Simulation summary

Within DFT (r2SCAN), the point defect Ga(Mn) in CaMnF6 (calcium manganese fluoride) (Fm-3m) (1-in-4 replacement) (remark: doubtful: two programs disagree under PBEsol) is found to have a substitution energy E_sub of 2.95 eV. The point defect Mn(Ru) in NaSr3RuO6 (sodium strontium ruthenium oxide) (R-3c) (1-in-4 replacement) was studied in DFT-PBEsol (remark: not the ground state), where its calculated widest gap in the density of states around EF equals 0.411 eV and its calculated gap between the highest occupied and lowest unoccupied levels equals 0.000 eV. A (10-10)-oriented surface of Sc2ZnAl3 intermetallic (P63/mmc) (slab thickness = 4.6 Å) was studied in hybrid DFT (HSE06), where its calculated energy gap equals 0.00 eV. The (110) surface of Heusler NbNi2Ga (Fm-3m) (6.3 Å film) was studied in DFT-PBEsol, where its electronic DOS in a window of about ±0.2 eV centered on the Fermi energy equals 0.938 states/eV per atom. Ta3Ru (P4/mmm) was studied in DFT (r2SCAN), where its optical reflectance for 589 nm light equals 54.94 %, its n at 589 nm equals 3.452 and its n at 193 nm equals 1.711. Within DFT-PBEsol, a (010)-oriented surface of Mn6Rh5Pd intermetallic (Cmmm) (slab thickness = 12.7 Å) is found to have a mean NN distance of 2.556 Å, a film thickness measured between the outermost atomic centers of 10.74 Å and a shortest interatomic distance of 2.478 Å. Within hybrid DFT (HSE06), the (010) surface of TlCuTiTe3 (P21/m) (7.8 Å film) is found to have a conduction band minimum below the vacuum level of 3.98 eV. Within revTPSS, 2H-NbSe2 (P63/mmc) is found to have an electronic DOS in a window of about ±0.4 eV centered on the Fermi energy of 0.726 states/eV per atom. The point defect I(Se) in ZrGaSe (zirconium gallium selenide) (P4/nmm) (1-in-8 replacement) was studied in hybrid DFT (HSE06), where its electronic DOS in a window of about ±0.4 eV centered on the Fermi energy equals 0.292 states/eV per atom. A neutral H interstitial in Ba4Se2IBr (P2/m) (32-atom cell, from the pure elements) was studied in hybrid DFT (HSE06) (remark: doubtful: it includes the strain energy of another functional's geometry), where its E_f equals -0.58 eV. Within PET-OMat-S (machine-learned potential), a (001)-oriented surface of AuAg3 intermetallic (Cmcm) (slab thickness = 4.7 Å) is found to have a surface energy per unit area of 0.69 J m⁻². The point defect Ni(Si) in tetragonal iron disilicide (1-in-16 replacement) was studied in vdW-DF3-opt2, where its electronic DOS in a window of about ±0.4 eV centered on the Fermi energy equals 0.394 states/eV per atom. A (100)-oriented surface of Mn4GaAl intermetallic (Cmmm) (slab thickness = 7.8 Å) was studied in hybrid DFT (HSE06), where its electronic DOS in a window of about ±0.2 eV centered on the Fermi energy equals 0.307 states/eV per atom and its maximum atom-resolved spin moment equals 3.908 μB. The point defect Rb(Ba) (11-fold site) in Ba2SiSe4 (P21/m) (dopant: Rb, 25%) was studied in DFT (LDA), where its calculated widest gap in the density of states around EF equals 1.486 eV and its calculated gap between the highest occupied and lowest unoccupied levels equals 0.000 eV. Y7FeI12 (R-3) was studied in DFT (r2SCAN), where its maximum atom-resolved spin moment equals 0.765 μB. Pd3Cu2 intermetallic (C2/m) was studied in DFT (r2SCAN), where its electronic DOS in a window of about ±0.4 eV centered on the Fermi energy equals 0.845 states/eV per atom.